[r²SCAN] CsInBiH in P3m1, (11-20) surface, 9.5 Å film: ionization potential (IP) = 3.85 eV
[PBEsol+D3(BJ)] Ca2NF in Fd-3m, (001) surface, 12.3 Å film: ionization potential (IP) = 2.34 eV
[HSE] LiO in Pnma, #62, (001) slab, 12.3 Å thick layer: ionization potential (IP) = 4.97 eV
[GGA-PBEsol] GdCuOSe in P4/nmm, #129, (100) slab, 3.9 Å thick layer: ionization potential (IP) = 4.06 eV
[HSE06+D3] GaS2 in P-1, #2, sheet, 3-layer stack: ionization potential (IP) = 5.71 eV
[r2SCAN+D3(BJ)] RbBS3 in P2_1/c, #14, (001) slab, 11.2 Å thick layer: ionization potential (IP) = 5.11 eV
[r²SCAN] KAsSeO6 in P312, #149, (11-20) slab, 4.8 Å thick layer: ionization potential (IP) = 6.96 eV
[GGA-PBEsol] RbClF in I4/mmm, (110) surface, 8.4 Å film: ionization potential (IP) = 6.09 eV